DFT results

With HSE12, we obtain for monoclinic Ba2V3O9 (space group P2_1) (+1% biaxial strain in the (001) plane, other dimensions held) a theoretical band gap of 3.7 eV.
With r2SCAN50, we obtain for trigonal Cd5Hg3S8 (space group P3m1) (-3% biaxial strain in the (0001) plane) a theoretical band gap of 3.6 eV.
Calculations on CaInGe (space group P3m1) with BEEF-vdW yield a theoretical band gap of 0.0 eV.
Calculations on orthorhombic RuAu3 (space group Cmmm) (on the lattice of RuRh3) with DFT-r2SCAN yield a theoretical band gap of 0.0 eV.